At the HSE06@PBE level, a sheet of tin magnesium oxide SnMgO2 shows a theoretical minimum direct band gap of 3.285 eV. At the EAM (force field) level, ZrTi2 (P6/mmm) (+1.5% biaxial strain in the (0001) plane) (remark: without LO-TO splitting) shows a highest Γ-point phonon frequency of 254 cm-1. At the MACE-MPA-0 (machine-learned potential) level, Hf2ZrGeO8 (P2/m) (-0.5% biaxial strain in the (001) plane) shows an E_strain of 0.509 meV per atom and an average in-plane stress (tensile positive) of -1.348 GPa. At the DFT (PBE) level, RuSi2 (Fm-3m) (on the lattice of CoSi2) shows a N(E) within ~0.2 eV of EF of 0.596 states/eV per atom, a mean Fermi speed of 6.538 10⁵ m/s, an elastic constant C11 of 316.4 GPa, an elastic constant C12 of 357.1 GPa and an elastic constant C44 of -39.05 GPa.